YAg3Te3 (R-3, #148) by G0W0 from r2SCAN (with r2SCAN's spin-orbit coupling added) → calculated direct bandgap E_g,dir (G0W0 with SOC) 1.68 eV, calculated G₀W₀+SOC gap difference E_g(direct) − E_g(fundamental) 0.00 eV
NaInCl2 (Cm, #8) by G0W0 from r2SCAN (with r2SCAN's spin-orbit coupling added) → calculated direct bandgap E_g,dir (G0W0 with SOC) 4.27 eV, calculated G₀W₀+SOC gap difference E_g(direct) − E_g(fundamental) 0.24 eV